Computed values

Calculations on Nb2Co2Ir (space group P4/mbm) with r²SCAN yield a Nb 4d PDOS at EF (states/eV/Nb atom) of 0.42, a Co 3d PDOS at EF (states/eV/Co atom) of 0.33 and an Ir 5d PDOS at EF (states/eV/Ir atom) of 0.23.
Calculations on NiPd2 (space group C2/m) with r²SCAN yield a Ni 3d PDOS at EF (states/eV/Ni atom) of 0.77 and a Pd 4d PDOS at EF (states/eV/Pd atom) of 0.45.
Calculations on Sr2Ir3PdSi4 (space group P-4m2) with r²SCAN yield a Sr 4d PDOS at EF (states/eV/Sr atom) of 0.52, an Ir 5d PDOS at EF (states/eV/Ir atom) of 0.62, a Pd 4d PDOS at EF (states/eV/Pd atom) of 0.39 and a Si 3p PDOS at EF (states/eV/Si atom) of 0.48.
With r²SCAN, we obtain for Ca3Au2Bi (space group P-3m1) a Ca 3d PDOS at EF (states/eV/Ca atom) of 0.24, an Au 5d PDOS at EF (states/eV/Au atom) of 0.025, a Bi 6s PDOS at EF (states/eV/Bi atom) of 0.010 and a Bi 6p PDOS at EF (states/eV/Bi atom) of 0.11.
Calculations on Rb2Cu2CrTe4 (space group C2/m) with r2SCAN+rVV10 yield a Cu 3d PDOS at EF (states/eV/Cu atom) of 0.26, a Cr 3d PDOS at EF (states/eV/Cr atom) of 0.073, a Te 5s PDOS at EF (states/eV/Te atom) of 0.004 and a Te 5p PDOS at EF (states/eV/Te atom) of 0.44.
Calculations on orthorhombic Ni4TiSc2Si4 (space group Immm) with r²SCAN yield a Sc 3d PDOS at EF (states/eV/Sc atom) of 0.52, a Ti 3d PDOS at EF (states/eV/Ti atom) of 1.20, a Ni 3d PDOS at EF (states/eV/Ni atom) of 0.59 and a Si 3p PDOS at EF (states/eV/Si atom) of 0.30.
With r²SCAN, we obtain for orthorhombic ZnNb3N (space group Cmcm) a Nb 4d PDOS at EF (states/eV/Nb atom) of 0.64, a Zn 3d PDOS at EF (states/eV/Zn atom) of 0.025 and a N 2p PDOS at EF (states/eV/N atom) of 0.059.
Calculations on orthorhombic Mn5SiC (space group Cmcm) with r²SCAN yield a Mn 3d PDOS at EF (states/eV/Mn atom) of 0.65, a Si 3p PDOS at EF (states/eV/Si atom) of 0.17 and a C 2p PDOS at EF (states/eV/C atom) of 0.15.